Relaxed structures from a DFT study of interstitial P in Al2SbAs (P-4m2)

They can include metastable forms and reference structures, such as a clean host or a free molecule. Learned potentials proposed many of the starting structures, and made any amorphous part.

A periodic cell (Al24As12PSb12, charge +2, atomic moments summing to 0.5 μB), relaxed in r2SCAN+rVV10 with forces of up to 0.10 eV/Å left:
49
Lattice="-4.1789 -8.3578 -5.9181 4.1789 -8.3578 5.9181 -8.3578 4.1789 5.9181" pbc="T T T"
As -6.288 -6.252 -2.981
Al -2.091 -12.816 -1.662
Al -6.321 -8.35 -1.677
Al -6.279 -4.177 -1.613
Al -2.078 -4.112 -1.58
Al -2.25 -7.744 -1.368
P -1.966 -10.018 -0.877
Sb -8.36 -4.191 -0.006
Sb -4.187 -4.148 -0.018
Sb -4.362 -8.259 0.106
Al -8.232 -6.296 1.532
Al -0.047 -14.653 1.575
Al -4.193 -10.464 1.592
Al 0.017 -10.549 1.623
Al -0.072 -6.268 1.626
Al -8.302 -2.096 1.554
Al -4.185 -2.061 1.57
Al -0.046 -2.11 1.602
Al -4.188 -6.149 1.665
As -10.363 -6.595 2.819
As -6.277 -10.484 2.949
As -2.093 -10.449 2.927
As -6.257 -2.073 2.943
As -10.437 -1.923 2.855
As -6.256 -6.296 2.994
As -2.109 -6.284 2.978
As -2.106 -2.102 2.953
Al -6.222 -4.169 4.23
Al -6.265 -12.564 4.311
Al 2.098 -8.45 4.338
Al -6.252 -8.413 4.311
Al -2.085 -8.384 4.312
Al -2.11 -4.179 4.304
Al -6.26 0.007 4.305
Sb -8.361 -8.418 5.871
Sb -4.17 -8.373 5.896
Sb -0.001 -8.34 5.902
Sb -8.289 -4.259 5.88
Sb -4.195 -4.213 5.902
Sb -0.007 -4.165 5.872
Sb -8.332 -0.029 5.929
Sb -4.174 -0.044 5.904
Sb -8.329 4.143 5.931
Al -4.162 -6.299 7.494
Al -0.015 -6.254 7.491
Al -4.167 -2.137 7.488
As -6.287 -2.294 8.797
As -6.243 -6.29 8.857
As -2.087 -6.276 8.864

A periodic cell (Al24As12PSb12, charge +3), relaxed in HSE06 with forces of up to 0.25 eV/Å left:
49
Lattice="-4.1789 -8.3578 -5.9181 4.1789 -8.3578 5.9181 -8.3578 4.1789 5.9181" pbc="T T T"
Sb -4.241 -8.315 -5.835
As -2.107 -10.437 -2.879
As -6.351 -6.268 -2.804
Al -2.127 -12.547 -1.556
Al -2.104 -8.309 -1.601
Al -2.11 -4.201 -1.616
Al -6.255 -4.125 -1.553
Al -6.255 -8.396 -1.505
Sb 0.015 -12.531 0.048
Sb -0.027 -8.325 0.012
Sb -4.172 -4.204 0.028
Sb -0.049 -4.166 0.021
Sb -4.174 -12.519 0.094
Sb -8.316 -8.367 0.115
Sb -4.156 -8.355 0.052
Sb -8.384 -4.175 0.061
Al 0.031 -10.387 1.63
Al -4.146 -6.27 1.62
Al -0.059 -6.249 1.619
Al -4.115 -2.122 1.629
Al -4.124 -10.428 1.663
Al -8.407 -6.288 1.702
Al 0.008 -2.118 1.668
Al -0.118 -14.59 1.782
Al -8.246 -2.104 1.813
As -6.25 -6.146 2.948
P -10.45 -2.075 2.931
As -2.048 -10.448 2.986
As 2.079 -10.439 3.012
As -2.104 -6.258 3.027
As 2.019 -6.248 3
As -2.065 -2.093 3.023
As -6.271 -10.477 3.106
As -6.153 -2.109 3.073
Al -6.322 -12.756 4.298
Al -2.021 -8.37 4.31
Al 2.026 -8.319 4.321
Al -6.244 -8.172 4.286
Al -6.228 -4.162 4.445
Al -2.061 -4.173 4.383
Al -6.248 -0.054 4.451
As -6.241 -10.464 5.896
Sb -4.123 -8.416 5.976
Sb 0.002 -8.368 5.999
Sb -4.119 -4.185 6.022
Al -4.222 -6.279 7.588
Al 0.004 -6.268 7.556
Al -4.246 -2.099 7.624
As -2.1 -6.422 8.883

A periodic cell (Al24As12PSb12, charge +2, net moment 1 μB), relaxed in HSE06:
49
Lattice="-4.1789 -8.3578 -5.9181 4.1789 -8.3578 5.9181 -8.3578 4.1789 5.9181" pbc="T T T"
Sb -4.203 -8.308 -5.808
Al -4.18 -6.234 -4.065
As -2.08 -10.426 -2.84
P -2.088 -6.256 -2.768
As -6.328 -6.249 -2.837
Al -2.073 -12.574 -1.56
Al -6.278 -8.365 -1.522
Al -2.079 -8.315 -1.497
Al -2.104 -4.199 -1.492
Al -6.279 -4.124 -1.549
Sb -4.149 -12.56 0.034
Sb -4.184 -8.336 0.047
Sb 0.048 -12.544 0.067
Sb -8.366 -8.342 0.059
Sb 0.022 -8.348 0.067
Sb -8.408 -4.171 0.058
Sb -4.214 -4.17 0.065
Sb -0.01 -4.156 0.083
Al -4.13 -10.451 1.565
Al -4.175 -6.261 1.631
Al 0.061 -10.417 1.672
Al -8.413 -6.286 1.68
Al -0.016 -6.26 1.652
Al -4.162 -2.091 1.653
Al 0.029 -2.095 1.708
Al -8.369 -2.103 1.841
As -6.264 -10.461 2.875
As -2.07 -10.458 2.962
As -2.104 -6.275 3.01
As 2.093 -6.272 2.988
As -6.277 -6.198 2.961
As -2.082 -2.08 3.025
As 2.108 -10.465 3.058
As -6.227 -2.091 3.062
Al -6.317 -12.602 4.232
Al -6.248 -8.307 4.22
Al -2.042 -8.387 4.314
Al 2.066 -8.326 4.35
Al -6.251 -4.176 4.4
Al -2.063 -4.186 4.36
Al -6.285 -0.01 4.407
As -6.254 -10.461 5.95
Sb -4.15 -8.421 5.967
Sb 0.001 -8.367 5.979
Sb -4.146 -4.219 5.958
Al -0.001 -6.27 7.549
Al -4.224 -2.108 7.499
Al -4.223 -6.283 7.569
As -2.111 -6.348 8.882

A periodic cell (Al24As12PSb12, charge +1), relaxed in HSE06:
49
Lattice="-4.1789 -8.3578 -5.9181 4.1789 -8.3578 5.9181 -8.3578 4.1789 5.9181" pbc="T T T"
As -6.218 -6.463 -3.387
As -2.137 -6.257 -2.986
As -2.164 -10.457 -2.936
Al -2.172 -4.154 -1.689
Al -2.108 -12.56 -1.639
Al -2.118 -8.352 -1.621
Al -6.283 -8.245 -1.633
P -6.305 -5.239 -0.144
Sb -4.201 -8.265 -0.032
Sb -8.371 -8.229 -0.004
Sb -0.11 -4.169 -0.017
Sb -8.484 -4.059 0.204
Sb -4.08 -4.103 0.215
Al 0.116 -14.685 1.358
Al -4.195 -10.405 1.485
Al 0.03 -10.446 1.492
Al 0.001 -6.271 1.568
Al -0.032 -2.078 1.573
Al -4.114 -6.285 1.696
Al -8.406 -6.232 1.701
Al -4.175 -1.955 1.715
Al -8.34 -1.921 1.706
As -2.085 -10.44 2.831
As -6.226 -10.406 2.905
As -2.023 -6.318 3.003
As -6.25 -6.24 3
As -6.265 -2.043 3.029
As -2.072 -2.038 2.999
Al -2.037 -12.714 3.701
Al -6.151 -12.548 4.156
Al 2.163 -8.356 4.235
Al -2.057 -8.424 4.312
Al -6.226 -8.342 4.303
Al -6.255 -4.162 4.344
Al -2.09 -4.174 4.28
Al -6.314 0.054 4.359
Sb -8.346 -8.353 5.827
Sb 0.061 -8.436 5.816
Sb -4.138 -8.318 5.899
Sb -8.377 -4.158 5.876
Sb -0.007 -4.16 5.865
Sb -4.152 -4.114 5.904
Al -0.047 -6.32 7.313
Al -4.146 -6.217 7.464
Al -4.146 -2.009 7.466
As -6.259 -6.26 8.795
As -2.033 -6.299 8.801
As -6.244 -2.081 8.815
Sb -4.043 -4.267 11.688

A periodic cell (Al24As12PSb12, net moment 1 μB), relaxed in HSE06 with forces of up to 0.12 eV/Å left:
49
Lattice="-4.1789 -8.3578 -5.9181 4.1789 -8.3578 5.9181 -8.3578 4.1789 5.9181" pbc="T T T"
As -6.506 -6.29 -2.93
P -2.935 -6.636 -2.437
Al -2.058 -12.588 -1.553
Al -6.28 -8.377 -1.59
Al -6.304 -4.197 -1.604
Al -2.098 -4.01 -1.647
Al -2.176 -8.635 -1.53
Sb -8.35 -8.366 0.025
Sb -8.349 -4.186 0.043
Sb -4.178 -4.202 -0.039
Sb -0.03 -0.002 0.046
Sb 0.027 -12.597 0.078
Sb -4.239 -8.456 0.083
Al -7.859 -2.037 1.439
Al 0.01 -6.272 1.53
Al -0.021 -10.433 1.57
Al -8.297 -6.287 1.622
Al -4.15 -6.298 1.564
Al -4.04 -2.111 1.556
Al 0.039 -2.132 1.579
Al -0.26 -14.691 1.693
Al -4.238 -10.519 1.655
As -9.913 -1.161 2.288
As -2.106 -10.466 2.941
As -10.412 -6.405 2.932
As -2.047 -6.238 2.893
As -6.304 -10.478 3.013
As 2.036 -10.276 2.96
As -6.218 -6.308 2.981
As -6.019 -2.103 3.014
As -2.01 -2.106 2.962
Al -1.999 -8.329 4.202
Al 2.079 -8.252 4.332
Al -6.226 -4.216 4.321
Al -2.073 -4.188 4.312
Al -6.246 0.007 4.326
Al -6.298 -12.526 4.39
Al -6.24 -8.4 4.372
Sb -4.033 -8.287 5.803
Sb -0.006 -8.356 5.918
Sb -8.371 -4.189 5.851
Sb -4.154 -4.194 5.933
Sb -0.005 -4.205 5.927
Sb -8.364 -0.013 5.866
Al -4.238 -6.278 7.526
Al -0.167 -6.281 7.513
Al -4.183 -2.102 7.521
As -2.185 -6.253 8.925
As -6.278 -2.06 8.852

A periodic cell (Al24As12PSb12, charge -1), relaxed in HSE06:
49
Lattice="-4.1789 -8.3578 -5.9181 4.1789 -8.3578 5.9181 -8.3578 4.1789 5.9181" pbc="T T T"
Sb -4.181 -8.337 -5.867
As -6.412 -6.278 -2.982
P -2.936 -6.584 -2.229
Al -2.101 -4.228 -1.71
Al -2.092 -12.561 -1.586
Al -6.253 -8.341 -1.599
Al -6.268 -4.209 -1.609
Al -2.179 -8.626 -1.507
Sb -8.342 -8.364 0.011
Sb -8.322 -4.197 0.02
Sb -4.16 -4.144 -0.026
Sb -0.04 -12.581 0.052
Sb -4.244 -8.458 0.114
Al -7.934 -2.035 1.44
Al -4.162 -6.26 1.548
Al 0.015 -6.267 1.528
Al 0.006 -2.129 1.548
Al 0.011 -10.444 1.586
Al -8.304 -6.285 1.615
Al -4.08 -2.079 1.577
Al -0.049 -14.672 1.729
Al -4.243 -10.516 1.681
As -10.058 -1.225 2.099
As -2.093 -10.463 2.946
As -10.439 -6.38 2.908
As -2.052 -6.221 2.885
As -6.311 -10.479 3.036
As 2.054 -10.354 3.011
As -6.226 -6.306 2.983
As -6.073 -2.097 3.011
As -2.029 -2.085 2.963
Al -1.989 -8.313 4.199
Al 2.104 -8.282 4.327
Al -6.237 -4.213 4.323
Al -2.09 -4.173 4.312
Al -6.259 0.009 4.331
Al -6.283 -12.547 4.391
Al -6.262 -8.391 4.403
Sb -4.02 -8.282 5.79
Sb -8.389 -0.028 5.85
Sb 0.009 -8.336 5.916
Sb -8.367 -4.2 5.872
Sb -4.168 -4.202 5.945
Sb -0.019 -4.187 5.926
Al -4.244 -6.304 7.538
Al -0.117 -6.266 7.522
Al -4.18 -2.097 7.524
As -2.162 -6.262 8.908
As -6.279 -2.068 8.858

A periodic cell (Al24As12PSb12, net moment 1 μB), relaxed in HSE06:
49
Lattice="-4.1789 -8.3578 -5.9181 4.1789 -8.3578 5.9181 -8.3578 4.1789 5.9181" pbc="T T T"
As -6.53 -6.288 -2.923
P -2.992 -6.758 -2.502
Al -6.279 -8.381 -1.594
Al -6.304 -4.191 -1.598
Al -2.043 -3.875 -1.625
Al -2.058 -12.604 -1.545
Al -2.177 -8.682 -1.534
Sb -4.148 -4.218 -0.074
Sb -8.34 -8.364 0.027
Sb -0.046 -0.019 0.023
Sb 0.025 -12.605 0.087
Sb -4.238 -8.46 0.083
Sb -8.349 -4.172 0.063
Al -0.006 -6.269 1.531
Al -4.037 -2.13 1.539
Al -7.895 -2.029 1.487
Al -0.045 -10.428 1.556
Al -8.285 -6.288 1.623
Al -4.14 -6.298 1.558
Al 0.063 -2.123 1.595
Al -0.313 -14.717 1.663
Al -4.244 -10.524 1.657
As -9.919 -1.193 2.448
As -2.116 -10.461 2.948
As 2.029 -10.225 2.914
As -10.392 -6.439 2.936
As -2.053 -6.243 2.908
As -2.005 -2.103 2.948
As -6.306 -10.48 3.019
As -6.207 -6.308 2.982
As -6.008 -2.105 3.008
Al -2.022 -8.332 4.227
Al 2.068 -8.241 4.317
Al -6.221 -4.213 4.32
Al -2.069 -4.177 4.306
Al -6.231 0.003 4.326
Al -6.292 -12.525 4.399
Al -6.244 -8.401 4.378
Sb -4.06 -8.295 5.839
Sb -8.377 -4.177 5.838
Sb -0.007 -8.364 5.916
Sb -4.146 -4.178 5.926
Sb -0.009 -4.212 5.929
Sb -8.335 0.005 5.887
Al -4.227 -6.255 7.519
Al -0.18 -6.288 7.513
Al -4.183 -2.096 7.525
As -6.286 -2.055 8.843
As -2.188 -6.252 8.932

A periodic cell (Al24As12PSb12, charge -3), relaxed in HSE06:
49
Lattice="-4.1789 -8.3578 -5.9181 4.1789 -8.3578 5.9181 -8.3578 4.1789 5.9181" pbc="T T T"
Al -4.162 -6.413 -4.214
P -4.133 -8.367 -2.974
As -6.428 -6.143 -2.967
Al -6.088 -8.395 -1.719
Al -2.223 -8.331 -1.67
Al -2.013 -12.601 -1.589
Al -6.364 -4.175 -1.562
Al -2.038 -4.06 -1.552
Sb -8.239 -8.385 -0.1
Sb -4.183 -12.464 -0.04
Sb -0.095 -8.348 -0.019
Sb -4.212 -4.246 -0.031
Sb 0.021 -12.65 0.065
Sb -8.438 -4.164 0.063
Sb -4.177 -8.338 0.228
Al -0.047 -10.479 1.533
Al -0.01 -6.223 1.527
Al -8.288 -6.352 1.573
Al -4.222 -2.165 1.563
Al -8.361 -2.029 1.626
Al -4.157 -10.436 1.681
Al -4.144 -6.248 1.71
Al 0.041 -1.946 1.687
As 2.014 -10.426 2.912
As -2.211 -2.263 2.918
As -6.274 -10.453 2.96
As -2.059 -10.465 3.003
As -10.262 -6.423 2.982
As -2.02 -6.275 2.986
As -6.248 -6.237 3.003
As -6.273 -2.087 2.962
As -10.33 -1.873 3.018
Al -6.292 -12.572 4.24
Al 2.075 -8.338 4.191
Al -6.28 -8.36 4.329
Al -2.039 -8.361 4.31
Al -2.134 -4.21 4.329
Al -6.251 -0.006 4.343
Al -6.325 -4.156 4.359
Sb -4.146 -8.351 5.882
Sb 0.047 -8.364 5.918
Sb -4.214 -4.198 5.946
Sb -8.319 0.119 5.97
Al -4.234 -6.288 7.523
Al -0.049 -6.206 7.457
Al -4.178 -2.068 7.489
As -2.114 -6.319 8.825
As -6.298 -2.077 8.813
Sb -4.21 -4.173 11.613

A periodic cell (Al24As12PSb12, charge -2, net moment 1 μB), relaxed in HSE06:
49
Lattice="-4.1789 -8.3578 -5.9181 4.1789 -8.3578 5.9181 -8.3578 4.1789 5.9181" pbc="T T T"
Al -4.172 -6.326 -4.146
P -4.126 -8.377 -2.98
As -6.45 -6.132 -2.974
Al -6.18 -8.392 -1.789
Al -2.128 -8.335 -1.734
Al -2.001 -12.614 -1.575
Al -6.384 -4.144 -1.582
Al -2.027 -4.047 -1.533
Sb -8.252 -8.389 -0.093
Sb -4.225 -4.216 -0.063
Sb -0.058 -8.362 -0.026
Sb 0.033 -12.624 0.076
Sb -4.167 -8.344 0.067
Sb -8.417 -4.159 0.086
Sb 0.049 -4.098 0.068
Al 0.017 -6.258 1.546
Al -0.033 -10.461 1.561
Al -4.18 -10.436 1.597
Al -8.264 -6.356 1.567
Al -4.148 -6.255 1.612
Al -4.25 -2.158 1.554
Al -8.351 -2.017 1.626
Al 0.043 -2.043 1.753
As -2.048 -6.293 2.937
As -2.232 -2.27 2.906
As -6.263 -10.456 2.96
As -2.099 -10.442 2.963
As 2.035 -10.398 2.954
As -10.241 -6.439 2.981
As -6.218 -6.268 2.978
As -6.278 -2.087 2.976
As -10.322 -1.863 3.029
Al -6.289 -12.546 4.314
Al -6.27 -8.367 4.334
Al -2.064 -8.354 4.295
Al 2.072 -8.332 4.29
Al -6.295 -4.178 4.34
Al -2.153 -4.237 4.303
Al -6.254 0.002 4.345
Sb -0.017 -4.129 5.843
Sb -0.001 -8.351 5.934
Sb -4.147 -8.341 5.893
Sb -4.204 -4.203 5.945
Al -4.234 -6.279 7.534
Al -0.089 -6.191 7.464
Al -4.163 -2.076 7.488
As -6.26 -2.103 8.844
As -2.136 -6.279 8.868
Sb -4.204 -4.189 11.765

A periodic cell (Al24As12PSb12, charge +3), relaxed in DD-RSH-CAM with forces of up to 0.23 eV/Å left:
49
Lattice="-4.1789 -8.3578 -5.9181 4.1789 -8.3578 5.9181 -8.3578 4.1789 5.9181" pbc="T T T"
Sb -4.242 -8.314 -5.834
As -2.107 -10.437 -2.879
As -6.352 -6.268 -2.803
Al -2.126 -12.546 -1.556
Al -2.105 -8.307 -1.605
Al -2.111 -4.203 -1.621
Al -6.256 -4.125 -1.554
Al -6.255 -8.396 -1.506
Sb 0.016 -12.532 0.048
Sb -0.028 -8.323 0.01
Sb -4.172 -4.206 0.027
Sb -0.051 -4.166 0.019
Sb -4.174 -12.519 0.095
Sb -8.314 -8.368 0.115
Sb -4.155 -8.355 0.052
Sb -8.384 -4.174 0.062
Al 0.031 -10.386 1.63
Al -4.147 -6.271 1.621
Al -0.06 -6.248 1.619
Al -4.115 -2.122 1.63
Al -4.127 -10.427 1.665
Al -8.407 -6.286 1.703
Al 0.008 -2.117 1.667
Al -0.117 -14.589 1.784
Al -8.247 -2.104 1.815
As -6.25 -6.145 2.947
P -10.45 -2.075 2.93
As -2.049 -10.448 2.985
As 2.078 -10.439 3.012
As -2.105 -6.258 3.027
As 2.019 -6.247 3
As -2.064 -2.093 3.023
As -6.271 -10.477 3.107
As -6.152 -2.109 3.074
Al -6.322 -12.756 4.298
Al -2.021 -8.371 4.31
Al 2.027 -8.319 4.32
Al -6.243 -8.173 4.285
Al -6.227 -4.163 4.445
Al -2.059 -4.173 4.381
Al -6.247 -0.055 4.451
As -6.242 -10.463 5.898
Sb -4.122 -8.417 5.976
Sb 0.002 -8.368 6
Sb -4.116 -4.185 6.023
Al -4.222 -6.28 7.589
Al 0.004 -6.268 7.557
Al -4.245 -2.1 7.626
As -2.1 -6.423 8.883

A periodic cell (Al24As12PSb12, charge +2, net moment 1 μB), relaxed in DD-RSH-CAM:
49
Lattice="-4.1789 -8.3578 -5.9181 4.1789 -8.3578 5.9181 -8.3578 4.1789 5.9181" pbc="T T T"
Sb -4.203 -8.307 -5.807
Al -4.178 -6.234 -4.063
As -2.08 -10.425 -2.838
P -2.088 -6.256 -2.769
As -6.329 -6.249 -2.836
Al -2.072 -12.574 -1.561
Al -6.278 -8.365 -1.523
Al -2.078 -8.312 -1.499
Al -2.104 -4.201 -1.494
Al -6.28 -4.123 -1.55
Sb -4.148 -12.561 0.034
Sb -4.184 -8.336 0.046
Sb -8.365 -8.341 0.059
Sb 0.023 -8.348 0.067
Sb -8.409 -4.171 0.058
Sb -4.215 -4.171 0.064
Sb -0.011 -4.155 0.083
Al -4.131 -10.451 1.566
Al -4.175 -6.261 1.631
Al 0.061 -10.418 1.672
Al -8.413 -6.285 1.681
Al -0.016 -6.259 1.653
Al -4.163 -2.091 1.653
Al 0.03 -2.094 1.709
Al -8.371 -2.103 1.842
As -6.264 -10.461 2.876
As -2.07 -10.458 2.961
As -2.104 -6.275 3.01
As 2.093 -6.272 2.987
As -6.277 -6.197 2.96
As -2.082 -2.08 3.024
As 2.108 -10.467 3.059
As -6.227 -2.091 3.061
Al -6.318 -12.601 4.231
Al -6.247 -8.307 4.22
Al -2.042 -8.388 4.312
Al 2.066 -8.327 4.349
Al -6.25 -4.176 4.399
Al -2.062 -4.185 4.359
Al -6.285 -0.01 4.406
As -6.255 -10.461 5.951
Sb -8.309 -8.366 5.986
Sb -4.149 -8.423 5.967
Sb 0.001 -8.367 5.979
Sb -4.144 -4.221 5.959
Al -4.223 -2.108 7.5
Al -4.223 -6.286 7.569
Al -0.001 -6.27 7.551
As -2.111 -6.349 8.882

A periodic cell (Al24As12PSb12, charge +1), relaxed in DD-RSH-CAM:
49
Lattice="-4.1789 -8.3578 -5.9181 4.1789 -8.3578 5.9181 -8.3578 4.1789 5.9181" pbc="T T T"
As -6.218 -6.463 -3.387
As -2.137 -6.257 -2.986
As -2.166 -10.458 -2.935
Al -2.177 -4.154 -1.69
Al -2.108 -12.561 -1.639
Al -2.119 -8.351 -1.622
Al -6.284 -8.246 -1.635
P -6.306 -5.248 -0.14
Sb -4.202 -8.262 -0.032
Sb -8.37 -8.225 -0.005
Sb -0.113 -4.169 -0.017
Sb -8.482 -4.056 0.201
Sb -4.083 -4.101 0.213
Al 0.117 -14.686 1.357
Al -4.195 -10.403 1.486
Al 0.029 -10.446 1.493
Al 0.002 -6.271 1.569
Al -0.033 -2.078 1.573
Al -4.113 -6.283 1.697
Al -8.408 -6.228 1.703
Al -4.176 -1.955 1.717
Al -8.339 -1.92 1.707
As -2.085 -10.442 2.832
As -6.226 -10.406 2.905
As -2.022 -6.32 3.004
As -6.249 -6.24 2.998
As -6.266 -2.043 3.03
As -2.072 -2.038 3
Al -2.037 -12.715 3.707
Al -6.146 -12.549 4.153
Al 2.165 -8.356 4.234
Al -2.056 -8.427 4.311
Al -6.226 -8.342 4.302
Al -6.255 -4.163 4.343
Al -2.09 -4.175 4.279
Al -6.315 0.054 4.359
Sb -8.346 -8.352 5.828
Sb 0.063 -8.438 5.815
Sb -4.138 -8.317 5.899
Sb -8.378 -4.158 5.876
Sb -0.007 -4.159 5.866
Sb -4.152 -4.112 5.904
Al -0.047 -6.321 7.313
Al -4.146 -6.216 7.464
Al -4.146 -2.006 7.465
As -6.259 -6.259 8.795
As -2.033 -6.301 8.801
As -6.243 -2.081 8.814
Sb -4.039 -4.27 11.687

A periodic cell (Al24As12PSb12, net moment 1 μB), relaxed in DD-RSH-CAM:
49
Lattice="-4.1789 -8.3578 -5.9181 4.1789 -8.3578 5.9181 -8.3578 4.1789 5.9181" pbc="T T T"
As -6.509 -6.289 -2.93
P -2.939 -6.633 -2.433
Al -2.097 -4.01 -1.651
Al -2.055 -12.588 -1.553
Al -6.279 -8.376 -1.592
Al -6.305 -4.196 -1.604
Al -2.175 -8.633 -1.535
Sb -8.349 -8.366 0.025
Sb -8.352 -4.186 0.044
Sb -4.177 -4.205 -0.042
Sb -0.03 -0.002 0.047
Sb 0.03 -12.599 0.081
Sb -4.237 -8.454 0.081
Al -7.857 -2.039 1.443
Al 0.01 -6.272 1.53
Al -0.022 -10.432 1.569
Al -8.296 -6.287 1.623
Al -4.15 -6.297 1.565
Al -4.038 -2.114 1.556
Al 0.04 -2.133 1.579
Al -0.259 -14.692 1.697
Al -4.238 -10.518 1.654
As -9.916 -1.163 2.285
As -2.107 -10.466 2.94
As -10.41 -6.407 2.931
As -2.047 -6.238 2.893
As -6.305 -10.478 3.012
As 2.033 -10.273 2.96
As -6.217 -6.308 2.982
As -6.014 -2.103 3.016
As -2.008 -2.107 2.962
Al -1.999 -8.329 4.201
Al 2.078 -8.25 4.331
Al -6.226 -4.217 4.32
Al -2.073 -4.188 4.312
Al -6.246 0.007 4.325
Al -6.299 -12.526 4.389
Al -6.24 -8.4 4.372
Sb -4.034 -8.289 5.806
Sb -8.371 -4.187 5.849
Sb -0.007 -8.357 5.92
Sb -4.154 -4.196 5.934
Sb -0.004 -4.204 5.926
Sb -8.365 -0.014 5.865
Al -4.241 -6.28 7.529
Al -0.169 -6.28 7.514
Al -4.183 -2.102 7.521
As -2.187 -6.253 8.925
As -6.278 -2.059 8.852

A periodic cell (Al24As12PSb12, charge -1), relaxed in DD-RSH-CAM:
49
Lattice="-4.1789 -8.3578 -5.9181 4.1789 -8.3578 5.9181 -8.3578 4.1789 5.9181" pbc="T T T"
Sb -4.181 -8.336 -5.867
As -6.413 -6.277 -2.982
P -2.939 -6.581 -2.226
Al -2.101 -4.227 -1.712
Al -2.091 -12.561 -1.587
Al -6.253 -8.341 -1.601
Al -6.27 -4.208 -1.61
Al -2.178 -8.625 -1.513
Sb -8.341 -8.364 0.011
Sb -8.324 -4.197 0.021
Sb -4.16 -4.146 -0.028
Sb -0.039 -12.583 0.055
Sb -4.242 -8.456 0.111
Al -7.932 -2.036 1.443
Al -4.162 -6.26 1.549
Al 0.016 -6.266 1.528
Al 0.006 -2.129 1.548
Al 0.011 -10.443 1.586
Al -8.303 -6.285 1.617
Al -4.077 -2.079 1.577
Al -0.051 -14.673 1.732
Al -4.243 -10.514 1.681
As -10.061 -1.227 2.097
As -2.093 -10.462 2.945
As -10.438 -6.381 2.906
As -2.052 -6.22 2.884
As -6.311 -10.478 3.036
As 2.052 -10.354 3.012
As -6.225 -6.307 2.984
As -6.07 -2.098 3.013
As -2.027 -2.085 2.964
Al -1.989 -8.313 4.197
Al 2.105 -8.281 4.326
Al -6.237 -4.214 4.323
Al -2.091 -4.173 4.312
Al -6.258 0.009 4.331
Al -6.284 -12.547 4.39
Al -6.262 -8.391 4.403
Sb -4.021 -8.283 5.792
Sb -8.39 -0.028 5.848
Sb 0.009 -8.336 5.916
Sb -8.368 -4.198 5.871
Sb -4.168 -4.204 5.946
Sb -0.018 -4.186 5.926
Al -4.245 -6.305 7.54
Al -0.119 -6.265 7.522
Al -4.18 -2.097 7.524
As -2.163 -6.262 8.908
As -6.279 -2.067 8.858

A periodic cell (Al24As12PSb12, net moment 1 μB), relaxed in DD-RSH-CAM:
49
Lattice="-4.1789 -8.3578 -5.9181 4.1789 -8.3578 5.9181 -8.3578 4.1789 5.9181" pbc="T T T"
As -6.532 -6.287 -2.922
P -2.996 -6.755 -2.497
Al -6.278 -8.38 -1.596
Al -6.305 -4.19 -1.598
Al -2.042 -3.875 -1.629
Al -2.055 -12.604 -1.544
Al -2.176 -8.681 -1.538
Sb -4.147 -4.222 -0.077
Sb -8.339 -8.363 0.027
Sb -0.045 -0.019 0.024
Sb 0.029 -12.608 0.09
Sb -4.237 -8.458 0.081
Sb -8.351 -4.171 0.064
Al -0.006 -6.269 1.531
Al -4.034 -2.133 1.538
Al -7.894 -2.031 1.491
Al -0.046 -10.428 1.555
Al -8.284 -6.287 1.624
Al -4.139 -6.297 1.559
Al 0.064 -2.123 1.595
Al -0.314 -14.718 1.666
Al -4.244 -10.523 1.657
As -9.924 -1.194 2.443
As -2.117 -10.461 2.947
As 2.027 -10.223 2.914
As -10.391 -6.441 2.936
As -2.053 -6.243 2.908
As -2.003 -2.103 2.948
As -6.306 -10.479 3.019
As -6.206 -6.308 2.983
As -6.004 -2.106 3.009
Al -2.021 -8.332 4.226
Al 2.068 -8.238 4.316
Al -6.221 -4.213 4.319
Al -2.07 -4.177 4.305
Al -6.231 0.002 4.325
Al -6.292 -12.524 4.398
Al -6.244 -8.401 4.377
Sb -4.061 -8.297 5.841
Sb -8.378 -4.175 5.837
Sb -0.007 -8.365 5.917
Sb -4.146 -4.179 5.927
Sb -0.008 -4.211 5.929
Sb -8.336 0.004 5.887
Al -4.229 -6.256 7.521
Al -0.183 -6.288 7.513
Al -4.183 -2.096 7.526
As -6.286 -2.054 8.842
As -2.19 -6.252 8.933

A periodic cell (Al24As12PSb12, charge -3), relaxed in DD-RSH-CAM:
49
Lattice="-4.1789 -8.3578 -5.9181 4.1789 -8.3578 5.9181 -8.3578 4.1789 5.9181" pbc="T T T"
Al -4.162 -6.409 -4.21
P -4.133 -8.367 -2.975
As -6.428 -6.144 -2.967
Al -6.091 -8.396 -1.722
Al -2.219 -8.33 -1.673
Al -2.014 -12.602 -1.589
Al -6.366 -4.175 -1.561
Al -2.038 -4.057 -1.551
Sb -8.237 -8.386 -0.1
Sb -4.183 -12.461 -0.04
Sb -0.097 -8.348 -0.018
Sb -4.213 -4.249 -0.031
Sb 0.021 -12.652 0.065
Sb -8.44 -4.164 0.064
Sb -4.177 -8.338 0.22
Al -0.048 -10.48 1.533
Al -0.01 -6.222 1.528
Al -8.287 -6.352 1.573
Al -4.223 -2.165 1.562
Al -8.361 -2.029 1.626
Al -4.157 -10.434 1.682
Al -4.143 -6.249 1.711
Al 0.042 -1.949 1.689
As 2.014 -10.425 2.912
As -2.209 -2.264 2.918
As -6.274 -10.454 2.961
As -2.058 -10.465 3.003
As -10.263 -6.422 2.982
As -2.02 -6.276 2.985
As -6.248 -6.236 3.003
As -6.272 -2.087 2.963
As -10.331 -1.872 3.019
Al -6.293 -12.573 4.24
Al 2.077 -8.337 4.191
Al -6.279 -8.36 4.327
Al -2.038 -8.361 4.309
Al -2.134 -4.212 4.329
Al -6.25 -0.007 4.342
Al -6.326 -4.155 4.359
Sb -4.146 -8.351 5.882
Sb 0.049 -8.364 5.918
Sb -4.215 -4.199 5.946
Sb -8.318 0.12 5.97
Al -4.235 -6.288 7.525
Al -0.049 -6.206 7.456
Al -4.178 -2.069 7.491
As -2.113 -6.319 8.826
As -6.298 -2.077 8.814
Sb -4.21 -4.173 11.621
